Computed values

crystal  case  theory  remark  isotropic ⁶⁹Ga hyperfine coupling a [MHz]  axial ⁶⁹Ga hyperfine coupling b (A∥ = a + 2b) [MHz]
gallium nitride  iron-on-gallium substitution complexed with a zinc-on-gallium substitution (FeGa–ZnGa), charge 0, spin 2, about C1 symmetry, nucleus: Ga with 4 N at 1.94 to 1.99 Å, 3.19 Å from the atom with the most spin  PBEsol on HSE06 geometries  the isotropic part lacks core polarization  11.2  0.82